Hg2Zn3Se3Te2 (space group R3m) by Stillinger-Weber (force field) → average volume per atom 27 Å3/atom
monoclinic Al<sub>2</sub>NP (space group Cm), (010) surface, 6.9 Å film by r2SCAN+D4 → surface energy σ 1.2 J m⁻²
Cs3GeF7 (space group P4/mbm), neutral Cs interstitial, 44-atom cell, from the pure elements by PBEsol → E<sub>form</sub> 1.8 eV
Mg2Zn2S3Se (space group Pm) by revPBE0 → theoretical largest spacing between adjacent energy levels near the Fermi level 4.165 eV, theoretical highest occupied to lowest unoccupied eigenvalue gap 4.165 eV
Nb2VCN2 (space group P3m1) by HSE06 → density of states within about 0.4 eV of the Fermi energy 0.315 states/eV per atom
wolframite-type InNbO<sub>4</sub>, (010) surface, 5.8 Å film by r2SCAN → CBM depth below vacuum 3.9 eV
Na2InGaSe4 (space group I-4) by HSE06 → average volume per atom 29 Å3/atom
orthorhombic NbW<sub>2</sub>Mo<sub>3</sub> (space group Cmmm), (010) surface, 19.0 Å film by vdW-DF2 → work function 3.6 eV
tetragonal Mn<sub>2</sub>FeGaN (space group P4/mmm), vanadium replacing Mn, 1 in 12 by PBEsol+DMFT → largest long-lived d-shell local moment in the paramagnetic state 1.419 μB, maximum equal-time d-shell moment 2.375 μB
trigonal Ti<sub>6</sub>CoS<sub>2</sub> (space group P31m), neutral vacancy on the Ti sublattice (VTi) (11-fold site), 27-atom cell by LDA → density of states within about 0.4 eV of the Fermi energy 0.894 states/eV per atom
orthorhombic Lu<sub>2</sub>ZrO<sub>5</sub> (space group Cmcm) by r2SCAN → theoretical E<sub>g</sub> (direct) 4.716 eV
orthorhombic Ta<sub>5</sub>Nb<sub>6</sub>Pd (space group Immm), neutral vacancy on the Ta sublattice (VTa) (site 2 of 3), 24-atom cell, from the pure elements by r2SCAN → E<sub>form</sub> 2.4 eV
Au3Ag2Sn2 (space group C2/m), (110) surface, 7.6 Å film by WC (remark: doubtful: it includes the strain energy of another functional's geometry) → surface energy σ 0.6 J m⁻²
RuRh3Al4 (space group Pmmm), neutral Ru-on-Rh antisite (site 1 of 2), 32-atom cell by HSE06 → density of states within about 0.4 eV of the Fermi energy 0.160 states/eV per atom
CaHgSn, (10-10) film, about 8 Å thick, with Cd for the outermost Hg by PBEsol → density of states within about 0.2 eV of the Fermi energy 0.642 states/eV per atom
TiTaNbMo6 (space group Fmm2), Hf substituting for Nb, 1 in 4 by HSE06 (remark: doubtful: it includes the strain energy of another functional's geometry) → energy of substitution 0.7 eV
orthorhombic CoIn<sub>2</sub> (space group Fddd), (100) surface, 7.7 Å film by HISS (remark: doubtful: it includes the strain energy of another functional's geometry) → surface energy σ -0.6 J m⁻²
triclinic BaCu<sub>2</sub>Sb<sub>2</sub>Se<sub>6</sub> (space group P-1), (010) surface, 6.8 Å film by PBEsol → ionization potential (IP) 5.3 eV
orthorhombic CsNa<sub>2</sub>H<sub>2</sub>F (space group Immm) by PBEsol+D3 → electron band mass 0.54 m₀
tetragonal Y<sub>3</sub>Co<sub>2</sub>Ni (space group P4/mmm), (110) surface, 9.4 Å film by PBEsol → magnetization M 0.0 μ_B/atom
rhombohedral CdAt<sub>2</sub> (space group R-3m), sheet, 2 layers by r2SCAN+D3(BJ) (remark: doubtful) → electron band mass 0.18 m₀
Mg14CrGa (space group P-6m2), neutral Cr-on-Mg antisite (next to 1 Cr, 1 Ga and 10 Mg), 32-atom cell, from the pure elements by LDA (remark: doubtful: it includes the strain energy of another functional's geometry) → E<sub>form</sub> 5.9 eV
monoclinic CuAlSTe (space group Cc) by N12 → theoretical E<sub>g</sub> (direct) 1.541 eV
trigonal Cs<sub>2</sub>KI<sub>3</sub> (space group P-3m1) by SevenNet-0 (machine-learned potential) → E<sub>f</sub> -1.7 eV atom⁻¹